First-principles data

Compound & Space group & System & Functional & Mean electron effective mass [m_e] \\
\hline
Zn2Cd3Mg3O8 & Pmm2 & -1.5% biaxial strain in the (001) plane & r2SCAN & 0.24 \\
GeSi5 & P3m1 & +1% biaxial strain in the (0001) plane & PBE & 0.30 \\